DFT results

According to DFT-r2SCAN, Ca2CPNIBr in Pm (remark: doubtful) has a harmonic average of the effective mass of holes over crystal directions of 1.619 m0.
At the Tersoff (force field) level, GeSi2 in P-3m1 (-2.4% biaxial strain in the (0001) plane) shows a volume per atom of 20 Å^3/atom.
According to AM05, PbCoS2 in P4/nmm (antiferromagnetic order between adjacent (100) planes) has a DOS near E_F (about ±0.4 eV) of 0.590 states/eV per atom.
At the DFT-r2SCAN level, Ba3MnSb2O6 in P-3m1 (at 6 GPa) shows a dilatation ΔV/V of -6.441 %.